| Crystal | Symmetry | System | experiment | Method | Remark | Result |
|---|---|---|---|---|---|---|
| Ta$_2$Si$_3$ | C2/m | in the Ta$_2$Al$_3$ lattice | - | BEEF-vdW | - | mean density of states in a window of roughly ±0.2 eV centred on E$_F$ 0.347 states/eV per atom |
| NbSc$_2$B$_6$ | P6/mmm | +5.4% shear deformation between [11-20] and [1-100] | - | HSE06 | - | mean density of states in a window of roughly ±0.2 eV centred on E$_F$ 0.137 states/eV per atom |
| platinum monoxide | P6$_3$mc | - | - | HSE06 | - | mean density of states in a window of roughly ±0.2 eV centred on E$_F$ 0.489 states/eV per atom |
| Ni$_3$Ru$_3$IrMo | P-4m2 | in the MoIrCo$_3$Ni$_3$ lattice | - | PBEsol | doubtful | mean density of states in a window of roughly ±0.2 eV centred on E$_F$ 0.997 states/eV per atom |
| CdPb$_2$Te$_3$ | I4/mmm | in the Hg$_2$CdTe$_3$ lattice | - | HSE06 | - | mean density of states in a window of roughly ±0.2 eV centred on E$_F$ 0.069 states/eV per atom |
| AgCuCoSn | Pmmm | +1.5% shear strain between [010] and [100] | - | PBEsol+SOC | - | mean density of states in a window of roughly ±0.2 eV centred on E$_F$ 0.643 states/eV per atom; average band velocity magnitude at E$_F$ 3.629 10⁵ m/s; energy difference ΔE with respect to the unstrained lattice 0.931 meV per atom; τ 1.382 GPa |
| CoMoW | Imm2 | - | - | r²SCAN-L | - | mean density of states in a window of roughly ±0.2 eV centred on E$_F$ 1.194 states/eV per atom; average band velocity magnitude at E$_F$ 2.576 10⁵ m/s |
| D022 titanium trialuminide | I4/mmm | - | shear modulus = 93 GPa (tI8, polycrystal, average of single-crystal constants), Young's modulus = 215 GPa, C11 = 217.7 GPa (tetragonal, single crystal), C12 = 57.7 GPa (tetragonal, single crystal) | LDA | - | mean density of states in a window of roughly ±0.2 eV centred on E$_F$ 0.432 states/eV per atom; average band velocity magnitude at E$_F$ 4.653 10⁵ m/s; Hill shear modulus 97.69 GPa; E$_{Hill}$ 228.8 GPa; elastic tensor component C$_{11}$ 213.6 GPa; elastic tensor component C$_{12}$ 91.64 GPa |
| TaC$_2$ | P6/mmm | - | - | MS1 | - | mean density of states in a window of roughly ±0.2 eV centred on E$_F$ 0.423 states/eV per atom; average band velocity magnitude at E$_F$ 8.160 10⁵ m/s |
| RhIrCr$_2$Nb$_4$ | P4/mmm | - | - | r²SCAN | - | mean density of states in a window of roughly ±0.2 eV centred on E$_F$ 0.646 states/eV per atom |
| Cu6Sn | R-3m | - | - | PBEsol | - | mean density of states in a window of roughly ±0.2 eV centred on E$_F$ 0.293 states/eV per atom |
| Co$_3$NbSi$_2$ | P4/mmm | - | - | PBEsol | - | mean density of states in a window of roughly ±0.2 eV centred on E$_F$ 0.681 states/eV per atom; spin polarisation near the Fermi level -1.21 %; largest local spin magnetic moment μ$_{spin}$ 0.255 μB |
| Bi$_2$Zn$_2$Ca | P-3m1 | - | - | HSE12s | - | mean density of states in a window of roughly ±0.2 eV centred on E$_F$ 0.024 states/eV per atom |
| Cs3O4F | I4/mmm | at 8 GPa | - | SCAN+rVV10 | - | mean density of states in a window of roughly ±0.2 eV centred on E$_F$ 1.007 states/eV per atom |
| CuNiO$_6$ | R-3 | - | - | r²SCAN | - | mean density of states in a window of roughly ±0.2 eV centred on E$_F$ 0.792 states/eV per atom |
| InMgSb | R3m | -2.4% biaxial strain in the (0001) plane | - | r²SCAN | - | mean density of states in a window of roughly ±0.2 eV centred on E$_F$ 0.307 states/eV per atom; energy difference ΔE with respect to the unstrained lattice 6.331 meV per atom; mean biaxial stress (tension positive) -1.557 GPa |
| CuAgBaSb$_2$ | P4/nmm | - | - | HSE12 | - | mean density of states in a window of roughly ±0.2 eV centred on E$_F$ 0.266 states/eV per atom |
| Lu3C2 | P-3m1 | on the lattice of Sc3C2 | - | PBEsol | - | mean density of states in a window of roughly ±0.2 eV centred on E$_F$ 0.845 states/eV per atom; Hill shear modulus 40.78 GPa; E$_{Hill}$ 108.6 GPa; elastic tensor component C$_{11}$ 219.8 GPa; elastic tensor component C$_{12}$ 97.37 GPa; elastic tensor component C$_{13}$ 56.26 GPa |
| platinum monogermanide | P-6m2 | - | - | r²SCAN | - | mean density of states in a window of roughly ±0.2 eV centred on E$_F$ 0.178 states/eV per atom; average band velocity magnitude at E$_F$ 5.226 10⁵ m/s |
| zirconium digermanide | P6$_2$22 | in the TiGe$_2$ lattice | - | OFR2 | - | mean density of states in a window of roughly ±0.2 eV centred on E$_F$ 0.390 states/eV per atom |
| HgNbI$_4$ | C2/m | - | - | r²SCAN+D3(BJ) | - | mean density of states in a window of roughly ±0.2 eV centred on E$_F$ 0.437 states/eV per atom |
| B2 PdMn | Pm-3m | ε$_{biax}$ = -1.2% in the (001) plane | unstrained PdMn (P4/mmm): ordered moment = 4.4 μB (for Mn, neutron diffraction) | PBEsol+SOC | not the ground state | mean density of states in a window of roughly ±0.2 eV centred on E$_F$ 0.555 states/eV per atom; largest local spin magnetic moment μ$_{spin}$ 3.879 μB; maximum absolute site-resolved orbital moment m$_{orb}$ 0.029 μB |
| AlCoMn$_6$ | P4/mmm | - | - | WC | doubtful | mean density of states in a window of roughly ±0.2 eV centred on E$_F$ 1.133 states/eV per atom; spin polarisation near the Fermi level 29.51 %; largest local spin magnetic moment μ$_{spin}$ 1.875 μB |
| HfWNbC3 | P3m1 | - | - | WC | - | mean density of states in a window of roughly ±0.2 eV centred on E$_F$ 0.353 states/eV per atom |
| SnNiPd$_2$ | P4/mmm | - | - | TM | doubtful: the average over energy may be far from the value at the Fermi level itself, and can even change the other way | mean density of states in a window of roughly ±0.2 eV centred on E$_F$ 0.478 states/eV per atom |
| AlAg$_2$BaTe$_4$ | I-42m | in the BaAg$_2$AlSe$_4$ lattice | - | PBEsol | - | mean density of states in a window of roughly ±0.2 eV centred on E$_F$ 0.298 states/eV per atom |
| 1T-VS2 | P-3m1 | at 3 GPa | - | r²SCAN | - | mean density of states in a window of roughly ±0.2 eV centred on E$_F$ 0.693 states/eV per atom; average band velocity magnitude at E$_F$ 3.319 10⁵ m/s |
| Nb$_3$B$_4$ | Immm | ε$_{biax}$ = +1.6% in the (010) plane | - | r²SCAN | - | mean density of states in a window of roughly ±0.2 eV centred on E$_F$ 0.279 states/eV per atom; energy difference ΔE with respect to the unstrained lattice 9.378 meV per atom; mean biaxial stress (tension positive) 8.985 GPa |
| InHf$_2$Si$_2$ | Immm | in the Hf$_2$AlSi$_2$ lattice | - | SCAN+rVV10 | - | mean density of states in a window of roughly ±0.2 eV centred on E$_F$ 0.347 states/eV per atom |
| MoTa | Fd-3m | - | - | OFR2 | - | mean density of states in a window of roughly ±0.2 eV centred on E$_F$ 0.713 states/eV per atom |
| ZrFeSi | P4/nmm | - | - | WC | - | mean density of states in a window of roughly ±0.2 eV centred on E$_F$ 0.514 states/eV per atom |
| Ga2B2As3Sb | P3m1 | -1% biaxial strain in the (10-10) plane | - | PBEsol+D3(BJ) | - | mean density of states in a window of roughly ±0.2 eV centred on E$_F$ 0.171 states/eV per atom |